When a (110)-oriented surface of NiCuAl2 [No. 123] (slab thickness = 8.2 Å) is calculated with HSE, the D(E) averaged from about 0.2 eV below to about 0.2 eV above EF is 0.258 states/eV per atom.

When YScSn [No. 129] is calculated with BEEF-vdW, the D(E) averaged from about 0.2 eV below to about 0.2 eV above EF is 0.975 states/eV per atom.

When a (101)-oriented surface of CaSc4Ga5 [No. 123] (slab thickness = 9.9 Å) is calculated with r²SCAN, the D(E) averaged from about 0.2 eV below to about 0.2 eV above EF is 0.575 states/eV per atom.

We ran WC on a (11-20)-oriented surface of dicobalt nitride [No. 162] (slab thickness = 6.9 Å) (remark: doubtful) and found that its D(E) averaged from about 0.2 eV below to about 0.2 eV above EF is 1.185 states/eV per atom, its spin polarisation in the vicinity of the Fermi level is -27.05 % and its largest atomic spin magnetic moment is 0.991 Bohr magnetons.

We ran GGA-PBEsol on a (110)-oriented surface of Zr3Pd2In [No. 123] (slab thickness = 8.9 Å) and found that its D(E) averaged from about 0.2 eV below to about 0.2 eV above EF is 1.061 states/eV per atom.

When Sr3BiS4 [No. 139] is calculated with GGA-PBEsol, the D(E) averaged from about 0.2 eV below to about 0.2 eV above EF is 0.155 states/eV per atom.

We ran GGA-PBEsol on TiZn3 [No. 194] and found that its D(E) averaged from about 0.2 eV below to about 0.2 eV above EF is 0.496 states/eV per atom.

We ran GAM on a (0001)-oriented surface of Pt2AuAg3 [No. 164] (slab thickness = 14.1 Å) (remark: doubtful) and found that its D(E) averaged from about 0.2 eV below to about 0.2 eV above EF is 0.400 states/eV per atom.

When a (101)-oriented surface of Pt3Ga [No. 140] (slab thickness = 4.5 Å) is calculated with r²SCAN (remark: doubtful), the D(E) averaged from about 0.2 eV below to about 0.2 eV above EF is 0.858 states/eV per atom.

We ran DFT-LDA on VZrCN [R-3m] and found that its D(E) averaged from about 0.2 eV below to about 0.2 eV above EF is 0.494 states/eV per atom.

When a (11-20) film of RuCu (about 8 Å thick, with Mn for the outermost Ru) is calculated with DFT-LDA, the D(E) averaged from about 0.2 eV below to about 0.2 eV above EF is 0.968 states/eV per atom, the spin polarisation in the vicinity of the Fermi level is 24.02 % and the largest atomic spin magnetic moment is 3.918 Bohr magnetons.

We ran r²SCAN+SOC on a (110)-oriented surface of Ca2PtPd [No. 225] (slab thickness = 7.3 Å) (remark: doubtful) and found that its D(E) averaged from about 0.2 eV below to about 0.2 eV above EF is 0.292 states/eV per atom.

When Nb4SnC2S [No. 187] is calculated with r²SCAN, the D(E) averaged from about 0.2 eV below to about 0.2 eV above EF is 0.418 states/eV per atom.

When a (10-10)-oriented surface of Nb5Mo4 [No. 164] (slab thickness = 7.8 Å) is calculated with DFT-LDA, the D(E) averaged from about 0.2 eV below to about 0.2 eV above EF is 0.930 states/eV per atom.

When the (101) surface of ScTi2Ga4 [I4/mmm] (8.3 Å film) is calculated with HSE, the D(E) averaged from about 0.2 eV below to about 0.2 eV above EF is 0.639 states/eV per atom.

When the (11-20) surface of TiNb3CN3 [R3m] (6.2 Å film) is calculated with HSE, the D(E) averaged from about 0.2 eV below to about 0.2 eV above EF is 0.273 states/eV per atom.